Computed values

| Compound | Symmetry | System | Functional | Maximum site-projected spin moment [Bohr magnetons] |
|---|---|---|---|---|
| Ca2IrGaO6 | #12 | +1.5% biaxial (010) strain at constant perpendicular cell length | DFT-HSE06 | 1.230 |